Calculated properties

Within PBE, Hf2ZrS6 (R-3) (+0.75% biaxial strain in the (0001) plane) is found to have a mean electron mass of 0.62 m_e.
Within MACE-MPA-0 (machine-learned potential), ordered Mg0.5Cd0.5ScV (Cmmm, no. 65) (+2.4% isotropic strain within the (001) plane) is found to have a volume of 20.0 Å³/atom.
Within PBE, Mo2NbN3 (P-3m1) (remark: doubtful: it includes the strain energy of another functional's geometry) is found to have an energy of formation of -0.34 eV/atom.
Within PBEsol, Sc2GaN3 (P-3m1, no. 164) (in the unit cell of Sc2AlN3) is found to have a lowest optical phonon at the zone centre (negative if imaginary) of 129.7 cm⁻¹.
Within PBEsol, Pd3Cu (Cmmm, no. 65) (-1.6% isotropic strain within the (001) plane) is found to have a density of states within about 0.2 eV of the Fermi level of 1.092 states/eV per atom, a mean Fermi velocity of 3.327 10⁵ m/s and a mean in-plane stress, positive in tension of -4.859 GPa.
Within GFN1-xTB (tight binding), zinc-blende SiGe (F-43m) (+2.25% shear strain between [110] and [001]) is found to have an energy relative to the unstrained cell of 1.837 meV/atom and a shear stress of 1.092 GPa.
Hf4Ti2C3N3 (Pm) was studied in PET-OMAD-S (machine-learned potential), where its lowest optical phonon at the zone centre (negative if imaginary) equals 112.7 cm⁻¹.
Within PBE, B2 MgSc (Pm-3m, no. 221) is found to have a volume of 23.3 Å³/atom.
CuAu-I Al0.5Ga0.5As (+0.5% [100] uniaxial strain) was studied in LDA, where its lattice constant c equals 5.594 Å, its density equals 4.618 g/cm³, its mean distance to the nearest neighbour equals 2.431 Å, its shortest distance from As to its first shell of neighbours equals 2.431 Å, its longest distance from As to its first shell of neighbours equals 2.435 Å and its mean transverse strain equals -0.124 %.
RuCuAg (I4mm, no. 107) was studied in r2SCAN, where its density of states within about 0.2 eV of the Fermi level equals 0.889 states/eV per atom and its mean Fermi velocity equals 3.785 10⁵ m/s.
Rb2Ag2SiGeO6 (C2) (on the lattice of K2Ag2SiGeO6) was studied in HSE06, where its calculated smallest direct gap equals 3.004 eV.
Sr2Zr7O16 (R-3) was studied in HSE06@PBE, where its calculated band gap equals 6.01 eV.